[PET-OMat-S (machine-learned potential)] Pt6SbAs (I4mm), 1 + 1 superlattice: ω_max(Γ) of the simulation cell = 169.7 cm^-1
[PBE+D3(BJ)] WSSe (P-6m2, no. 187): ω_max(Γ) of the simulation cell = 424.0 cm^-1